Sb4Te3 in R-3m, No. 166; HSE06 with spin-orbit coupling; signed inversion gap at the HSE06 level (positive if normal, negative if inverted) -1.12 eV
β-TeI in C2/m; HSE06 with spin-orbit coupling; signed inversion gap at the HSE06 level (positive if normal, negative if inverted) 1.22 eV; energy gap E_g from HSE06 with spin-orbit interaction 1.02 eV; HSE06 topologically non-trivial gap 0.00 eV
PtI2Br2 in Cmmm, No. 65; HSE06 with spin-orbit coupling; signed inversion gap at the HSE06 level (positive if normal, negative if inverted) 1.63 eV; energy gap E_g from HSE06 with spin-orbit interaction 0.64 eV; HSE06 topologically non-trivial gap 0.00 eV
AlGePo in R-3m; HSE06 with spin-orbit coupling; signed inversion gap at the HSE06 level (positive if normal, negative if inverted) 0.12 eV; energy gap E_g from HSE06 with spin-orbit interaction 0.12 eV; HSE06 topologically non-trivial gap 0.00 eV
SrLa2Pb2As4 in P-3m1, No. 164; HSE06 with spin-orbit coupling; signed inversion gap at the HSE06 level (positive if normal, negative if inverted) -0.12 eV